- Th2B2C3 (Pnnm, orthorhombic): DFT-r2SCAN rigidity modulus 97.6 GPa, Young's modulus 244 GPa, Poisson ratio 0.25, D_calc 9.02 g/cm^3, K 162 GPa, elastic anisotropy (universal index) 0.38
- Ni15CuSb4 (P4/mmm, tetragonal): DFT-r2SCAN net spin magnetic moment including spin–orbit interaction 1.32 μB per formula unit
- La8RuIn2 (C2/m, monoclinic): DFT-r2SCAN electric field gradient Vzz at Ru 12.0 ×10²¹ V/m², ruthenium electric field gradient (EFG) asymmetry parameter 0.71, abs(CQ) for Ru 134 MHz, highest Ru NQR frequency 37.1 MHz, electric field gradient Vzz at In 5.13 ×10²¹ V/m², indium electric field gradient (EFG) asymmetry parameter 0.99
- CaAgPdF6 (C2/c, monoclinic): DFT-r2SCAN bulk modulus B 42 GPa
- Na2FeGeCl6 (P1, triclinic): r2SCAN+U n-type DOS effective mass 6.4 mₑ, NC (300 K) 4.1e+20 cm⁻³, energy of the next same-spin conduction band above the lowest conduction band 0.03 eV, mh* 5.5 mₑ, density-of-states mass md* for holes 5.8 mₑ, hole effective density of states (Nv) at 300 K 3.5e+20 cm⁻³
- C18H36I20N4 (P-1): r2SCAN+rVV10 computed band-gap energy 1.1 eV
- Sr3Cu4Zn7 (C2/m, monoclinic): DFT-r2SCAN ⟨V_Bader⟩(Sr) 20.5 Å^3, ⟨V_Bader⟩(Cu) 19.2 Å^3, ⟨V_Bader⟩(Zn) 19.7 Å^3
- C26H20N2O4S4 (P-1): r2SCAN+rVV10 hole effective mass at 6° from the a axis 4.0 mₑ, effective hole mass at 9 degrees from the direction perpendicular to the a–c plane 7.3 mₑ
- ordered MnHf0.5Ti0.5O3 (R3, rhombohedral): r2SCAN+U shifted to the HSE06 gap static refractive index n(0) 2.15, high-frequency dielectric constant ε∞ 4.63, 589 nm refractive index 2.23, birefringence Δn at long wavelengths 0.062, birefringence value (Δn) at λ = 589 nm 0.069, constringence 19
- C13H9NO4 (P-1): r2SCAN+rVV10 shifted to the HSE06 gap n at 589 nm along the indicatrix axis 30° from the crystallographic c axis 1.31, principal refractive index at 589 nm (39° from b) 1.41, refractive index at 589 nm in a direction 51° from the a axis 2.16
- ordered Rb0.5K0.5CdBr3 (C2/c, monoclinic): r2SCAN+rVV10 electric field gradient Vzz at Rb 2.94 ×10²¹ V/m², rubidium electric field gradient (EFG) asymmetry parameter 0.86, abs(CQ) for Rb 9.48 MHz, highest Rb NQR frequency 5.29 MHz, electric field gradient Vzz at K 0.79 ×10²¹ V/m², potassium electric field gradient (EFG) asymmetry parameter 0.07
- Co2Ni2Pt3 (C2/m, monoclinic): DFT-r2SCAN formation energy from the elements 0.0 eV per atom
- CaLuCuSe2S (Cmcm, orthorhombic): DFT-r2SCAN avg. Bader charge (Ca) 1.54 e, avg. Bader charge (Lu) 1.91 e, avg. Bader charge (Cu) 0.33 e, avg. Bader charge (Se) -1.24 e, avg. Bader charge (S) -1.30 e
- Mn3TeS8 (R-3m, rhombohedral): r2SCAN+rVV10 number of electrons in occupied 3d states per Mn atom 5.3, band center ε_3d − EF of occupied Mn states -3.94 eV, number of electrons in occupied 5s states per Te atom 1.9, band center ε_5s − EF of occupied Te states -12.28 eV, number of electrons in occupied 5p states per Te atom 3.0, number of electrons in occupied 3p states per S atom 4.5
- Na2MnNpTe4 (P2/m, monoclinic): r2SCAN+rVV10 band center ε_5s − EF of occupied Te states -10.61 eV, number of electrons in occupied 5p states per Te atom 4.7, band center ε_5p − EF of occupied Te states -2.18 eV
- Ca2PtAu (Amm2, orthorhombic): DFT-r2SCAN elastic stiffness C44 22.2 GPa, elastic stiffness C55 34.6 GPa, elastic stiffness C66 36.8 GPa